{"formula": "MgZn₄S₅", "sg": "R3m", "xc": "PW91", "electron effective mass m* [mₑ]": 0.19}
{"formula": "ZnSnN₂", "sg": "R3m", "case": "(0001) biaxial strain, ε = +2%", "xc": "LDA", "V/N [Å^3/atom]": 13.5}
{"formula": "MgSr2TeO6", "sg": "P4/mmm", "case": "P4/mmm order with 67% unlike pairs", "xc": "r²SCAN+D4+SOC", "V/N [Å^3/atom]": 12.6}
{"formula": "Na₂TiO₃", "sg": "C2/c", "case": "+1% strain applied along the [001] axis", "xc": "r²SCAN", "calculated lowest direct bandgap [eV]": 3.848}
{"formula": "InAl₃O₆", "sg": "R3", "case": "R3-ordered, unlike-pair fraction 50%", "xc": "PBE", "V/N [Å^3/atom]": 9.7}
{"formula": "MnCl₂", "sg": "C2/m", "xc": "LDA", "remark": "doubtful: it includes the strain energy of another functional's geometry", "E_f [eV per atom]": -0.99, "experiment": "MnCl2 (R-3m): formation enthalpy -482 kJ/mol, or -1.67 eV/atom (298 K)"}
{"formula": "CoAgO₄", "sg": "Amm2", "case": "cell parameters taken from CoCuO₄", "xc": "LDA", "near-Fermi-level density of states (DOS, window half-width ≈ 0.2 eV) [states/eV per atom]": 0.662}
{"formula": "Mo₄SSe₇", "sg": "Cm", "xc": "GFN1-xTB (tight binding)", "remark": "doubtful: it relaxed to a cell whose proportions differ from the given one's by over 8%", "V/N [Å^3/atom]": 20.0}
{"formula": "CuHgO₂", "sg": "P3m1", "xc": "MACE-MPA-0 (machine-learned potential)", "V/N [Å^3/atom]": 14.5}
{"formula": "GeTaP₂Cl", "sg": "Ima2", "xc": "PET-OMAD-S (machine-learned potential)", "E_f [eV per atom]": -0.18}
{"formula": "ZrHfSiO₆", "sg": "P2", "case": "at 1 GPa", "xc": "PBEsol", "remark": "doubtful", "reciprocal of the direction-averaged inverse hole effective mass [mₑ]": 2.454}
{"formula": "LiAgO", "sg": "I4/mmm", "case": "initial structure: I4/mmm", "xc": "LDA", "remark": "doubtful: it includes the strain energy of another functional's geometry", "E_f [eV per atom]": -1.20}
{"formula": "Ba2TiSi2O8", "sg": "P4bm", "case": "-2.25% biaxial strain in the (100) plane", "xc": "PBEsol", "calculated lowest direct bandgap [eV]": 4.094}
{"formula": "Fe₄O₃F₅", "sg": "Amm2", "case": "-1.5% strain applied along the [010] axis", "xc": "PBE", "remark": "doubtful", "near-Fermi-level density of states (DOS, window half-width ≈ 0.4 eV) [states/eV per atom]": 0.357, "spin polarization P close to the Fermi level [%]": -5.52}
{"formula": "CaCO₃", "sg": "Pnma", "case": "(001) biaxial strain, ε = -1.6%", "xc": "LDA", "electron effective mass m* [mₑ]": 1.24}
{"formula": "Sc3InN4", "sg": "P-43m", "case": "-1% biaxial strain in the (111) plane", "xc": "rev-vdW-DF2", "remark": "doubtful", "reciprocal of the direction-averaged inverse hole effective mass [mₑ]": 3.641}